Formula & Space group & Case & Method & Calculated smallest direct gap [eV] \\
\hline
MgCd4Se3Te2 & R3m & (11-20) surface, 6.6 Å film & WC & 1.800 \\